fcc Pb
functional: r²SCAN
remark: not checked against measurements; the phonons aren't converged; the lattice has imaginary phonons at 295 K in one or more functionals
electron-phonon coupling parameter: 1.62
electron–phonon transport coupling parameter: 1.45
Allen-Dynes logarithmic average phonon frequency: 4.76 meV
experiment: electron–phonon coupling constant 1.55 (fcc)

clean TiN(100) surface, (1-ethyl-1,4-cyclohexadiene)(ethylbenzene)ruthenium adsorbed on a full inhibitor layer of butylphosphonic acid (bound by BuPO3H2 → PC4H10O3* + ½ H2; 5.6 per nm²), 1.78 nm² supercell, gas pressure 10 Pa
functional: transition-state theory on rev-vdW-DF2//r2SCAN+rVV10
remark: not checked against measurements; its electronic state is in doubt; with estimated vibrations
log10 of the fractional coverage of physisorbed or chemisorbed intact molecules in equilibrium with the gas at 250 °C, not counting reactions: -11.7

amorphous mixed oxide of indium, gallium and zinc in the atomic proportions 2:3:1, Ga atom (bonded to 5 O; 3.97 Å from the defect) at an O vacancy holding two H (charge 0; as two H on metals; the missing O was bonded to 1 In and 2 Ga; nearest metals Ga at 1.8 Å, In at 2.1 Å, Ga at 2.5 Å, Zn at 3.3 Å and Ga at 3.4 Å)
functional: HSE06 on r2SCAN geometries
remark: such values missed their lab check; a learned potential made the glass
gallium-71 quadrupolar coupling C_Q: 16.0 MHz

gas-phase reaction TaCl5 + HF → TaFCl4 + HCl
functional: transition-state theory on PBE0-D3(BJ)
remark: not checked against measurements; the reactants first form a complex; the barrier from the reactants' complex may be much higher
log10 of the pseudo-first-order rate constant in s⁻¹ at 100 Pa of co-reactant and 200 °C: 3.2
log10 of the pseudo-first-order rate constant in s⁻¹ at 100 Pa of co-reactant and 300 °C: 3.2
log10 of the pseudo-first-order rate constant in s⁻¹ at 100 Pa of co-reactant and 400 °C: 3.2

(In, Li) co-doped rutile TiO2 (2 Ti-site In and 2 interstitial Li in 8 f.u.), lowest-energy ordering found, stress-free lattice, symmetry C2, ideal rutile axes chosen so that a ≤ b, single domain, mechanically clamped response at 0 K
functional: LDA
remark: the same calculation in r2SCAN+rVV10 missed its lab check; the cell is polar, so this may be a frozen ferroelectric's response; undoped rutile TiO2 comes out much too soft
dielectric constant along c between fields of ±1 MV/cm: 71.9
ΔP_c at 1 MV/cm (E ∥ c, stiffer sense): 6.14 μC/cm²
energy storage density at 1 MV/cm in the stiffer direction along the c axis: 3.04 J/cm³
field-induced polarisation along c at 1 MV/cm, softer sense: 6.41 μC/cm²
stored energy density at 1 MV/cm along c (softer field polarity): 3.22 J/cm³

amorphous In-Ga-Zn oxide (In:Ga:Zn = 4:2:3), O atom (neighbours Ga at 1.83 Å (which has 4 O), Ga at 1.97 Å (5 O), In at 2.15 Å (6 O)), defect-free, quenched sample 1, 1 eV broadening, energy scale calibrated to ZnO's measured peak
functional: r2SCAN with a full core hole
remark: not checked against measurements; a learned potential made the glass
X-ray absorption cross-section σ at O K-edge peak 1 of 2: 1.07 Mb
peak absorption cross section at the oxygen K edge (2nd peak out of 2): 0.90 Mb

polar orthorhombic (Pca21) Hf0.5Zr0.5O2 with Al on 12.5% of the cation sites, Si on 6.25% of the cation sites and compensating vacancies on 3.12% of the O sites, stress-free, one quasi-random Hf13Zr13Al4Si2O62 cell
functional: HSE06 on r2SCAN+rVV10 geometries
remark: not checked against measurements; the polar phase is strongly distorted
calculated band-gap energy (counting any defect levels): 4.78 eV

bare RuAl(110), surface Ru atom (bonded to 6 Al and 4 Ru, and to Cl of the adsorbate; level with the adsorbate-free surface's top heavy atom; one of 3 alike) beside reacted SiCl4 (split into Cl2Si (on Ru) and 2 × Cl (on Al and Ru)), coverage 1.00 per nm²
functional: PBEsol ΔSCF on r2SCAN+rVV10 geometries
remark: its lab check passed, but had no case like this; other products may be lower
Ru 3d5/2 relative binding energy (substrate line set to zero): -0.02 eV